{"compound": "BiSnS2Cl", "space_group": "C2/m", "system": "119Sn Mössbauer spectrum", "method": "r²SCAN+rVV10", "average Mössbauer isomer shift (IS) referenced to CaSnO₃ or SnO₂ [mm/s]": 4.07}
{"compound": "La-Sn compound La₇Sn₃", "space_group": "C2/m", "system": "119Sn Mössbauer spectroscopy", "method": "r2SCAN", "average Mössbauer isomer shift (IS) referenced to CaSnO₃ or SnO₂ [mm/s]": 1.84}
{"compound": "Sn₃TeSeS", "space_group": "P2₁/m", "system": "119Sn Mössbauer spectroscopy", "method": "r²SCAN+rVV10", "average Mössbauer isomer shift (IS) referenced to CaSnO₃ or SnO₂ [mm/s]": 3.29}
{"compound": "Y-Pd-Ag-Sn compound Y₂Pd₃AgSn₄", "space_group": "P4̄m2", "system": "119Sn Mössbauer spectroscopy", "method": "r2SCAN", "average Mössbauer isomer shift (IS) referenced to CaSnO₃ or SnO₂ [mm/s]": 1.67}
{"compound": "Ba-Ag-Sn compound Ba₂Ag₅Sn₃", "space_group": "Ibam", "system": "119Sn Mössbauer spectroscopy", "method": "r2SCAN", "average Mössbauer isomer shift (IS) referenced to CaSnO₃ or SnO₂ [mm/s]": 1.99}
{"compound": "tin monosulfide", "space_group": "P4/m", "system": "119Sn Mössbauer spectroscopy", "method": "r²SCAN+rVV10", "average Mössbauer isomer shift (IS) referenced to CaSnO₃ or SnO₂ [mm/s]": 3.18}
{"compound": "Ce-Pd-Sn compound CePd₂Sn₂", "space_group": "P2₁/m", "system": "119Sn Mössbauer spectroscopy", "method": "r2SCAN", "average Mössbauer isomer shift (IS) referenced to CaSnO₃ or SnO₂ [mm/s]": 1.73}
{"compound": "Ca-In-Sn compound CaIn₂Sn₂", "space_group": "Cmcm", "system": "119Sn Mössbauer spectroscopy", "method": "r2SCAN", "average Mössbauer isomer shift (IS) referenced to CaSnO₃ or SnO₂ [mm/s]": 2.59}
{"compound": "Ca-Co-Sn compound Ca₆Co₂Sn₇", "space_group": "C2/m", "system": "119Sn Mössbauer spectroscopy", "method": "r2SCAN", "average Mössbauer isomer shift (IS) referenced to CaSnO₃ or SnO₂ [mm/s]": 1.97}
{"compound": "Nd-Mn-Sn compound Nd₃Mn₄Sn₄", "space_group": "Immm", "system": "119Sn Mössbauer spectroscopy", "method": "r2SCAN", "average Mössbauer isomer shift (IS) referenced to CaSnO₃ or SnO₂ [mm/s]": 1.71}
{"compound": "Ca-Zn-Sn compound CaZn₄Sn₃", "space_group": "P4/mmm", "system": "119Sn Mössbauer spectroscopy", "method": "r2SCAN", "average Mössbauer isomer shift (IS) referenced to CaSnO₃ or SnO₂ [mm/s]": 1.88}
{"compound": "Ca-Mg-Sn compound CaMg₄Sn₅", "space_group": "P4/mmm", "system": "119Sn Mössbauer spectroscopy", "method": "r2SCAN", "average Mössbauer isomer shift (IS) referenced to CaSnO₃ or SnO₂ [mm/s]": 2.47}
{"compound": "Ba-Mg-Sn compound Ba₂MgSn₃", "space_group": "Cm", "system": "119Sn Mössbauer spectroscopy", "method": "r2SCAN", "average Mössbauer isomer shift (IS) referenced to CaSnO₃ or SnO₂ [mm/s]": 2.03}
{"compound": "Sn₅Fe₃Mn₂Cu₁₀S₂₀", "space_group": "I222", "system": "119Sn Mössbauer spectroscopy", "method": "r2SCAN", "average Mössbauer isomer shift (IS) referenced to CaSnO₃ or SnO₂ [mm/s]": 1.73}
{"compound": "Rh-In-Sn compound Rh₂InSn₂", "space_group": "Pmmn", "system": "119Sn Mössbauer spectroscopy", "method": "r2SCAN", "average Mössbauer isomer shift (IS) referenced to CaSnO₃ or SnO₂ [mm/s]": 1.77}
{"compound": "Ba-Al-Sn compound BaAlSn₂", "space_group": "Cmcm", "system": "119Sn Mössbauer spectroscopy", "method": "r2SCAN", "average Mössbauer isomer shift (IS) referenced to CaSnO₃ or SnO₂ [mm/s]": 2.15}
{"compound": "K-Au-Sn compound K₃AuSn₄", "space_group": "Pmmn", "system": "119Sn Mössbauer spectroscopy", "method": "r2SCAN", "average Mössbauer isomer shift (IS) referenced to CaSnO₃ or SnO₂ [mm/s]": 2.33}
{"compound": "Au-Sn compound Au₂Sn₃", "space_group": "C2/m", "system": "119Sn Mössbauer spectroscopy", "method": "r2SCAN", "average Mössbauer isomer shift (IS) referenced to CaSnO₃ or SnO₂ [mm/s]": 2.51}
{"compound": "Sr-Pd-Au-Sn compound Sr₂PdAu₄Sn₃", "space_group": "P4̄m2", "system": "119Sn Mössbauer spectroscopy", "method": "r2SCAN", "average Mössbauer isomer shift (IS) referenced to CaSnO₃ or SnO₂ [mm/s]": 1.88}
{"compound": "Fe3CrSn2(PO4)6", "space_group": "R3", "system": "119Sn Mössbauer spectrum", "method": "r2SCAN", "average Mössbauer isomer shift (IS) referenced to CaSnO₃ or SnO₂ [mm/s]": 2.38}
{"compound": "Ca-Rh-Sn compound Ca₂Rh₄Sn₃", "space_group": "Cmce", "system": "119Sn Mössbauer spectroscopy", "method": "r2SCAN", "average Mössbauer isomer shift (IS) referenced to CaSnO₃ or SnO₂ [mm/s]": 1.61}
{"compound": "Ca-Rh-Sn compound Ca₂RhSn₂", "space_group": "C2/m", "system": "119Sn Mössbauer spectroscopy", "method": "r2SCAN", "average Mössbauer isomer shift (IS) referenced to CaSnO₃ or SnO₂ [mm/s]": 1.90}
{"compound": "Pd-Au-Sn compound Pd₁₀Au₁₁Sn₃", "space_group": "P4mm", "system": "119Sn Mössbauer spectroscopy", "method": "r2SCAN", "average Mössbauer isomer shift (IS) referenced to CaSnO₃ or SnO₂ [mm/s]": 1.71}
{"compound": "In-Sn compound In₂Sn₇", "space_group": "P3̄1m", "system": "119Sn Mössbauer spectroscopy", "method": "r2SCAN", "average Mössbauer isomer shift (IS) referenced to CaSnO₃ or SnO₂ [mm/s]": 2.95}